[PBEsol on r²SCAN geometries] nickel interstitial in amorphous La2Si2O7, Fermi level in the centre of the gap (remark: not checked against measurements; a learned potential made the glass): energetically favoured charge state = 1 e
[HISS] Ga vacancy near the interface of Al2O3 on the Ga-terminated surface of GaAs(001), 0.8 Å into the GaAs from interface 1, the upper cation-terminated (001) face of GaAs against Al2O3, at a site bonded to 2 As + 2 O, Fermi level at the VBM of GaAs, against α-Ga (remark: one site in one model; includes a wider rearrangement of the stack; not converged with the cell's size; a hybrid's energy for a metal is a doubtful reference; not checked against measurements): formation energy of the defect with charge q = +1 = 3.38 eV
[HSE06-D3(BJ)//r²SCAN+rVV10] fluorinated anatase TiO2(101) at an F density of 10.3 per nm², reaction Ti(HCOO)4* → Ti vacancy + Ti(HCOO)4(g) at a top Ti atom (originally bonded to 4 O and 2 F), 1.16 nm² surface cell (remark: not checked against measurements): energy change on desorption of the etch product = 3.86 eV
[r²SCAN+rVV10] clean Nb(110) surface after uptake of 26.1 H atoms/nm², 0.92 nm² surface cell: number of broken back bonds per cell = 0